DFT results

crystal  space group  case  method  ionization potential [eV]
wolframite-type magnesium tungstate  P2/c, #13  (001) facet, 10.0 Å film  HSE06@PBE  8.9
GaAl5N6  P31m  (10-10) surface, 9.4 Å film  PBE  5.8
ZnSnSi2O6  C2/c, #15  (001) facet, 10.2 Å film  r2SCAN  6.2
bridgmanite (magnesium metasilicate)  Pnma, #62  (001) facet, 4.8 Å film  LDA  6.3